Calculated properties

At the r²SCAN level, ZrSi2-type HfSi2 (ε_biax = +1% in the (010) plane) shows a D(E) averaged from about 0.2 eV below to about 0.2 eV above EF of 0.229 states/eV per atom, a strain energy per atom of 2.944 meV/atom and an avg. in-plane stress (+ = tension) of 2.951 GPa.
At the GGA-PBEsol level, K2MgGeTe4 (space group I-42m) shows a Debye temperature from elastic constants of 161.9 K.
According to r2SCAN+D4, coesite (SiO2) has an average high-frequency dielectric constant of 2.538 and a mean long-wavelength refractive index of 1.593. Measurements on it find a refractive index of 1.52 (moganite, at 589 nm, mean index). Measurements on SiO2 (amorphous) find an electronic permittivity of 2.13 (293 K, square of refractive index).
According to r²SCAN, KGaPH (space group P3m1) has a ΔEf of -0.50 eV/atom.
According to r2SCAN+D3(BJ)+SOC, Ba3Ti2O7 (space group Fmm2) (under uniaxial strain of -2.25% in the [010] direction, other dimensions fixed) has a calculated direct gap Eg,dir of 2.752 eV.
At the GGA-PBEsol level, Li3AlGa2O6 (space group P-31m) shows a CBM effective mass of 0.45 mₑ.
At the MACE-MPA-0 (machine-learned potential) level, V4CN3 (space group Pmm2) shows an atomic volume of 8.9 Å3/atom.
At the HSE level, YCo2P2 (space group I4/mmm) (-2.4% biaxial (100) strain at constant perpendicular cell length) shows a softest optical mode frequency at q = 0 (negative if unstable) of 188.8 cm-1.